Calculated properties

According to rev-vdW-DF2, an ordered monolayer of the aminosilane C12H29NSi (O-H* + R-SiMe2(NMe2) → O-SiMe2R* + HNMe2, R = octyl) on hydroxylated rutile SnO2(110), with 4.7 terminal OH and 4.7 bridging OH per nm² (2.33 molecules per nm², 1 per cell) (remark: this kind of calculation missed its lab check; sensitive to the slab's thickness; such tilts were far too large) has an off-normal tilt of the molecular chains of 61 degrees.

At the rev-vdW-DF2 level, an ordered monolayer of the thiol C8H18S (R-SH → RS* + H*, R = octyl, H* on a surface anion) on bare (1-102) surface of α-Al2O3 (4.11 molecules per nm², 1 per cell) (remark: this kind of calculation missed its lab check; such tilts were far too large) shows an off-normal tilt of the molecular chains of 46 degrees.

According to rev-vdW-DF2, an ordered monolayer of the aminosilane C11H19NSi (O-H* + R-SiMe2(NMe2) → O-SiMe2R* + HNMe2, R = benzyl) on fully OH-capped 4H-SiC(0001) surface, one OH per topmost Si (2.44 molecules per nm², 1 per cell) (remark: this kind of calculation missed its lab check; on the hexagonally stacked one of this polytype's two terraces; such tilts were far too large) has an off-normal tilt of the molecular chains of 6 degrees.

At the rev-vdW-DF2 level, an ordered monolayer of the carboxylic acid C11H5F17O2 (R-COOH → RCOO* + ½ H2, R = 1H,1H,2H,2H-perfluorodecyl) on adsorbate-free Al(111) surface (2.42 molecules per nm², 1 per cell) (remark: this kind of calculation missed its lab check; such tilts were far too large) shows an off-normal tilt of the molecular chains of 54 degrees.

According to rev-vdW-DF2, an ordered monolayer of the carboxylic acid C9H18O2 (R-COOH → RCOO* + ½ H2, R = octyl) on adsorbate-free Pd(111) surface (3.81 molecules per nm², 1 per cell) (remark: this kind of calculation missed its lab check; r2SCAN+rVV10's magnetism here may be an artefact; such tilts were far too large) has an off-normal tilt of the molecular chains of 50 degrees.

At the rev-vdW-DF2 level, an ordered monolayer of the thiol C6H5F9S (R-SH → RS* + ½ H2, R = 1H,1H,2H,2H-perfluorohexyl) on adsorbate-free Ir(111) surface (2.62 molecules per nm², 1 per cell) (remark: this kind of calculation missed its lab check; such tilts were far too large) shows an off-normal tilt of the molecular chains of 52 degrees.

At the rev-vdW-DF2 level, an ordered monolayer of the sulfonic acid C18H38O3S (R-SO3H → RSO3* + H*, R = octadecyl, H* on a surface anion) on bare rutile TiO2(110) (2.61 molecules per nm², 1 per cell) (remark: this kind of calculation missed its lab check; sensitive to the slab's thickness; such tilts were far too large) shows an off-normal tilt of the molecular chains of 62 degrees.

At the rev-vdW-DF2 level, an ordered monolayer of the carboxylic acid C13H26O2 (R-COOH → RCOO* + ½ H2, R = dodecyl) on clean (110) facet of RuAl (3.99 molecules per nm², 1 per cell) (remark: this kind of calculation missed its lab check; r2SCAN+rVV10's magnetism here may be an artefact; such tilts were far too large) shows an off-normal tilt of the molecular chains of 44 degrees.

At the rev-vdW-DF2 level, an ordered monolayer of the thiol C6H6S (R-SH → RS* + H*, R = phenyl, H* on a surface anion) on pristine m-ZrO2(001) (3.73 molecules per nm², 1 per cell) (remark: this kind of calculation missed its lab check; such tilts were far too large) shows an off-normal tilt of the molecular chains of 50 degrees.

According to rev-vdW-DF2, an ordered monolayer of the sulfonic acid C8H18O3S (R-SO3H → RSO3* + H*, R = octyl, H* on a surface anion) on clean (110) facet of RuO2 (2.55 molecules per nm², 1 per cell) (remark: this kind of calculation missed its lab check; r2SCAN+rVV10's magnetism here may be an artefact; such tilts were far too large; without spin, though the layer may be magnetic) has an off-normal tilt of the molecular chains of 64 degrees.

According to rev-vdW-DF2, an ordered monolayer of the thiol C12H10S (R-SH → RS* + H*, R = biphenyl-4-yl, H* on a surface anion) on clean (10-10) facet of GaN (3.04 molecules per nm², 1 per cell) (remark: this kind of calculation missed its lab check; such tilts were far too large) has an off-normal tilt of the molecular chains of 49 degrees.

At the rev-vdW-DF2 level, an ordered monolayer of the aminosilane C8H21NSi (O-H* + R-SiMe2(NMe2) → O-SiMe2R* + HNMe2, R = butyl) on Si(111), with one OH on each top Si atom (2.61 molecules per nm², 1 per cell) (remark: this kind of calculation missed its lab check; such tilts were far too large) shows an off-normal tilt of the molecular chains of 30 degrees.

According to rev-vdW-DF2, an ordered monolayer of the carboxylic acid C7H5F9O2 (R-COOH → RCOO* + H*, R = 1H,1H,2H,2H-perfluorohexyl, H* on a surface anion) on bare monoclinic HfO2(001) (1.9 molecules per nm², 1 per cell) (remark: this kind of calculation missed its lab check; such tilts were far too large; includes a rearrangement of the surface) has an off-normal tilt of the molecular chains of 73 degrees.

According to rev-vdW-DF2, an ordered monolayer of the thiol C8H18S (R-SH → RS* + ½ H2, R = octyl) on bare ZrN(100) (4.77 molecules per nm², 1 per cell) (remark: this kind of calculation missed its lab check; such tilts were far too large) has an off-normal tilt of the molecular chains of 29 degrees.

At the rev-vdW-DF2 level, an ordered monolayer of the thiol C6H5F9S (R-SH → RS* + H*, R = 1H,1H,2H,2H-perfluorohexyl, H* on a surface anion) on uncovered (10-10) surface of hexagonal wurtzite-type ZnO (1.99 molecules per nm², 1 per cell) (remark: this kind of calculation missed its lab check; such tilts were far too large) shows an off-normal tilt of the molecular chains of 82 degrees.

At the rev-vdW-DF2 level, an ordered monolayer of the thiol C11H24OS (R-SH → RS* + ½ H2, R = 11-hydroxyundecyl) on adsorbate-free Ni(111) surface (4.81 molecules per nm², 1 per cell) (remark: this kind of calculation missed its lab check; such tilts were far too large) shows an off-normal tilt of the molecular chains of 36 degrees.